Formula, Space group, System, Method, Result
Ga2Ru, "Fddd, #70", -, HSE06, maximum distance from Ru to its first-shell neighbors 2.741 angstrom
Ru3CuNi2Pt2, "Fmmm, #69", (001)-plane biaxial strain: -2%, GGA-PBEsol, maximum distance from Ru to its first-shell neighbors 2.667 angstrom; strain component in the direction normal to (001) 2.430 %
Al2RhRu2Ti, "Cmmm, #65", +2.4% [010] uniaxial strain, r²SCAN, maximum distance from Ru to its first-shell neighbors 2.624 angstrom; average strain perpendicular to the loading direction -0.625 %
Mo2WRu3Ni6, C2/m, -1.2% biaxial strain in the (001) plane, r²SCAN, maximum distance from Ru to its first-shell neighbors 2.624 angstrom; strain component in the direction normal to (001) 0.822 %